compound & symmetry & system & functional & result \\
\hline
manganese(II) metaphosphate & C2/c & at 300 kelvin & r2SCAN+U & frequency below which heat is carried (50%) 76 cm-1; frequency below which heat is carried (90%) 248 cm-1 \\
La$_{2}$Ni$_{3}$IrGe$_{4}$ & P$\bar{4}$m2 & - & r2SCAN + SOC & orbital moments (spins along c, Ir) 0.027 μB; orbital moments (spins along a, Ir) 0.010 μB \\
UCe$_3$Rb$_3$Se$_8$ & No. 166 & - & r2SCAN+rVV10 & mean Bader basin volume (Rb) 29.4 Å³; mean Bader basin volume (Ce) 21.6 Å³; mean Bader basin volume (U) 21.1 Å³; mean Bader basin volume (Se) 40.4 Å³ \\
Sc$_{4}$Pd$_{2}$AgAu & R$\bar{3}$m & 197Au Mössbauer parameters & r2SCAN meta-GGA & quadrupole splitting (Au) 0.28 mm/s; field gradient Vzz (Au) 2.64 ×10²¹ V/m²; field gradient's asymmetry (Au) 0.00 \\